PET-OMAD-S (machine-learned potential) run on trigonal Al5 In1 N6 [P31m] finished: alloy formation enthalpy from the P63mc parent compounds InN and AlN = 17.66 meV/atom
LDA run on monoclinic Al5 In3 N8 [Cm] (remark: doubtful: it includes the strain energy of another functional's geometry) finished: alloy formation enthalpy from the P63mc parent compounds InN and AlN = 50.34 meV/atom